{"formula": "Si(111) with a monolayer of H (one on each outermost Si atom)", "case": "etch step (*Si)GeF3 + HCl(g) → *SiH + GeClF3(g) (HCl breaking the last Ge-Si back bond), 1.15 nm² surface cell", "xc": "HSE06-D3(BJ)//r2SCAN+rVV10 with a ωB97M-V cluster correction", "remark": "r2SCAN+rVV10 missed its lab check on barriers; a lower path may exist", "activation energy from the adsorbed state [eV]": 2.35, "transition-state energy relative to the separated reactants [eV]": 2.10, "ΔE‡_rev (adsorbed products → TS) [eV]": 2.11}
{"formula": "hydroxylated α-cristobalite SiO2(101) with 4.9 single silanols per nm²", "case": "etch step (*O)2Si(OH)2 + H3PO4(g) → (*O)Si(OH)2(OPO(OH)2) + *OH (H3PO4 breaking the Si-O back bond; once the site has reacted with 1 H2O), 1.63 nm² surface cell", "xc": "HSE06-D3(BJ)//r2SCAN+rVV10", "remark": "r2SCAN+rVV10 missed its lab check on barriers; a higher saddle may lie on the way; the saddle may be that of another motion", "activation energy from the adsorbed state [eV]": 1.34, "transition-state energy relative to the separated reactants [eV]": -0.21, "reverse barrier [eV]": 0.63}